Task: estimate the r2SCAN meta-GGA result for Ta6Mo12Ga5AlB24 (Pmm2, #25).
Answer: theoretical electronic band gap 0.0 eV

Task: estimate the GW (G₀W₀@r²SCAN) result for Ba6In4NOF25 (Pm, #6) (start: r²SCAN).
Answer: theoretical electronic band gap 5.0 eV

Q: What does r²SCAN+rVV10 give for Y2Cu2MgS5 (I4/mmm)?
A: The theoretical electronic band gap is 0.0 eV.

Q: What does r2SCAN meta-GGA give for Al2MoO5 (C2/m, #12)?
A: The theoretical electronic band gap is 1.1 eV.

Task: estimate the HSE06 hybrid DFT result for CoPtGa2O6 (Pnnm, #58).
Answer: theoretical electronic band gap 2.8 eV

Task: estimate the r2SCAN meta-GGA result for Co2Hf2NbN5 (P63/mmc).
Answer: theoretical electronic band gap 0.1 eV

Task: estimate the HSE06 hybrid DFT result for half-Heusler LiMgBi (F-43m, #216).
Answer: theoretical electronic band gap 0.7 eV
When it is measured, the band gap is 0.4 eV (antifluorite type).

Q: What does GW (G₀W₀@HSE06) give for tetragonal As2O5 (start: HSE06)?
A: The theoretical electronic band gap is 5.1 eV.

Task: estimate the HSE06 hybrid DFT result for K3Na(SeS)(CO3) (P3m1).
Answer: theoretical electronic band gap 2.8 eV

Task: estimate the r²SCAN+rVV10 result for PdGeSb2S6 (C2/m).
Answer: theoretical electronic band gap 0.7 eV

Q: What does r²SCAN+U give for CuZn3Fe8O16 (P-4m2, #115)?
A: The theoretical electronic band gap is 0.6 eV.

Task: estimate the r2SCAN meta-GGA result for InW2N5 (P-3, #147).
Answer: theoretical electronic band gap 0.0 eV

Q: What does r²SCAN+rVV10 give for ZnBe2Se3 (P6_1, #169)?
A: The theoretical electronic band gap is 3.5 eV.

Q: What does HSE06 hybrid DFT give for MnGa(AsO4)2 (C2/c)?
A: The theoretical electronic band gap is 4.5 eV.

Q: What does r2SCAN meta-GGA give for Mg2Ta8V3Be36C30 (P4/mmm)?
A: The theoretical electronic band gap is 0.0 eV.

Q: What does HSE06 with spin-orbit coupling give for PdGeS3 (Pmma, #51)?
A: The theoretical electronic band gap is 1.9 eV.

Q: What does r2SCAN meta-GGA give for CsNaSrSi4 (P2_13, #198)?
A: The theoretical electronic band gap is 1.9 eV.

Q: What does HSE06 hybrid DFT give for AsSeS (C2/m)?
A: The theoretical electronic band gap is 0.6 eV.

Q: What does HSE06 hybrid DFT give for SrI2 (Pbca, #61)?
A: The theoretical electronic band gap is 4.9 eV.

Task: estimate the DD-RSH-CAM with spin-orbit coupling result for NaInS2 (R-3m, #166).
Answer: theoretical electronic band gap 3.5 eV
Experimentally, it has a band gap of 2.3 eV.

Task: estimate the r²SCAN+rVV10 result for ScCrTaO7 (P-3m1).
Answer: theoretical electronic band gap 2.4 eV

Task: estimate the r²SCAN+rVV10 result for Cu4OI2 (C2, #5).
Answer: theoretical electronic band gap 0.0 eV

Task: estimate the GGA-PBEsol result for YMgCo2 (Pmma).
Answer: theoretical electronic band gap 0.0 eV

Task: estimate the r2SCAN meta-GGA result for ZrTi2Nb (Pbcm, #57).
Answer: theoretical electronic band gap 0.0 eV

Q: What does r2SCAN meta-GGA give for AcNiSb (F-43m, #216)?
A: The theoretical electronic band gap is 0.5 eV.

Task: estimate the r²SCAN+rVV10 result for Ag2BiXeF11 (C2/c, #15).
Answer: theoretical electronic band gap 0.2 eV

Task: estimate the r2SCAN meta-GGA result for Cu11O6 (P2_1/c, #14).
Answer: theoretical electronic band gap 0.0 eV

Task: estimate the HSE06 hybrid DFT result for La2Zr2O7 (Fd-3m, #227).
Answer: theoretical electronic band gap 5.6 eV

Task: estimate the HSE06 hybrid DFT result for Zn3Fe2SiS8 (Pc, #7).
Answer: theoretical electronic band gap 2.4 eV

Task: estimate the HSE06 hybrid DFT result for Ba2PI (R-3m, #166).
Answer: theoretical electronic band gap 2.0 eV

Task: estimate the r2SCAN meta-GGA result for K5SiN3 (C2/m, #12) (without spin polarization).
Answer: theoretical electronic band gap 0.0 eV

Task: estimate the HSE06 hybrid DFT result for CrWN2 (Cmcm, #63).
Answer: theoretical electronic band gap 0.3 eV